RPBE//rev-vdW-DF2 gives the decomposition of surface-bound SiH3CH3 to surface-bound CH3 and SiH3 on silicon-terminated tetragonal MoSi2(112) (remark: the surface itself rearranges; the reactant is unbound in this method, so this means little) an activation barrier from the adsorbed reactant of 1.48 eV. DFT (r2SCAN) predicts that a free-standing (100) nanofilm (thickness 0.62 nm) of Ag (space group Fm-3m, #225) (number of atomic layers N = 3) (remark: not checked against measurements) has an excess energy over the bulk crystal (0 K) of 0.357 eV/atom and an excess energy per nominal surface area (0 K) of 1.02 J/m². HSE06 on r²SCAN geometries predicts that a Zn atom (bonded to 4 O; 2.35 Å from the defect) at interstitial H (charge +1; as a hydroxyl; nearest metals Ga at 2.2 Å, Zn at 2.3 Å, Zn at 2.4 Å, In at 3.1 Å and Ga at 3.1 Å) in low-density amorphous InGaZnO4 (4.75 g/cm³) (remark: such values missed their lab check; a learned potential made the glass; includes a lasting rearrangement of the glass) has a quadrupole coupling C_Q of ⁶⁷Zn of 12.3 MHz. ωB97X-D3(BJ) gives gaseous SiFBr⁻ (doublet, anion of: bromofluorosilylene) a Hirshfeld charge on the Si atom of -0.29 e, a Hirshfeld charge on the F atom of -0.30 e, a Hirshfeld charge on the Br atom of -0.41 e, a Hirshfeld spin population on the Si atom of 0.86, a Hirshfeld spin population on the F atom of 0.06 and a Hirshfeld spin population on the Br atom of 0.08. r²SCAN+rVV10 gives a 4-atom copper cluster on oxygen-covered Ru(0001) (1/4 monolayer, hcp hollows, 2×2) (most stable three-dimensional or standing geometry) (remark: the slab's magnetism may be an artefact) a shortest Cu-Cu distance within the cluster of 2.37 Å, a shortest distance to a surface Ru atom of 2.57 Å, a net Bader charge on the cluster of 0.45 e, a net Hirshfeld spin moment on the cluster of 0.0 μB and an adhesion energy against the free cluster frozen in this shape (positive if bound) of 7.53 eV. r²SCAN+rVV10 predicts that acetylacetone (enol) adsorbed on amorphous SiO2 with 2.1 OSiMe3 and 2.1 OH per nm² (non-dissociative adsorption, θ = 0.69 nm⁻²) (remark: not checked against measurements; one small patch, and a learned potential made the glass; the surface is metastable, as it has a lower form; at best metastable, as a reacted form is lower in r2SCAN+rVV10) has an adsorption energy (negative if bound) of -0.74 eV. G₀W₀@r²SCAN + r²SCAN relaxation energies gives silicon at an interstitial site in diamond (C) (remark: a lower state may be missing; not converged with the cell's size; a charge may not be stable; the host's gap may be too narrow; not checked against measurements) a transition level above valence band (-1/-2) of 5.67 eV. PBE0-D3(BJ)//ωB97X-D3(BJ) predicts that the gas-phase dissociative ionization e⁻ + Sn(allyl)Cl3 → Sn(allyl)Cl2 + Cl⁺ + 2 e⁻ (remark: not checked against measurements) has a thermochemical threshold energy at 0 K of 16.49 eV. rev-vdW-DF2 predicts that splitting of chemisorbed SiF2I2 into adsorbed SiF2I and an iodine adatom on Si-terminated CoSi2(111) (remark: not checked against measurements) has a reaction energy (each species adsorbed separately) of -1.38 eV. r²SCAN-D4//ωB97X-D3(BJ) gives the TaCl3Br + Br channel of gas-phase TaCl3Br2 dissociation (remark: not checked against measurements) a bond dissociation energy at 0 K of 3.09 eV. PBE0-D3(BJ)//ωB97X-D3(BJ) predicts that the vapor-phase conversion of MoF6 and AlCl3 into MoClF5 and AlCl2F by exchange of ligands (remark: not checked against measurements) has a transition-state enthalpy at 298 K (relative to the separated reactants, singlet path, step 2 of 2) of -2.2 kJ/mol. ωB97M-V//ωB97X-D3(BJ) gives gaseous SiMe2(O2CH) (name: (formato)dimethylsilicon) (remark: not checked against measurements) an adiabatic ionization energy of 5.64 eV.